When the NH$_{2}$N/Cu(111) adsorption system is calculated with rev-vdW-DF2, the shortest N–Cu bond length between adsorbate and surface is 1.92 Å, the N–N bond length in the adsorbate is 1.34 Å and the intramolecular N–H bond length of the adsorbed species is 1.02 Å.